DFT results

monoclinic YScAlInN$_4$ (Cm) (superlattice, 1/1 stacking) was studied in MACE-MPA-0 (machine-learned potential), where its VRH shear modulus G equals 77.79 GPa, its Hill-averaged Young's modulus equals 199.6 GPa, its largest normal-mode wavenumber at the simulation cell's Brillouin-zone center equals 591.7 cm^-1, its Poisson's ratio ν$_H$ in the Hill approximation equals 0.283, its isotropic aggregate V$_P$ equals 6.805 km s⁻¹ and its S-wave velocity of the polycrystalline material equals 3.744 km s⁻¹. orthorhombic La$_4$Sb$_2$F$_4$BrCl (Pmm2) (superlattice, 1/1 stacking) was studied in DFT (PBE), where its VRH shear modulus G equals 12.26 GPa and its Hill-averaged Young's modulus equals 34.30 GPa.